Calculated properties

With PBE0-D3(BJ), we obtain for the gas-phase reaction In(OEt)3 + H2S → In(OEt)2(SH) + EtOH (remark: not checked against measurements) an enthalpy of reaction at 298 K of -67.4 kJ/mol and an entropy change of the reaction at 298 K and 1 bar of 22 J/(mol K).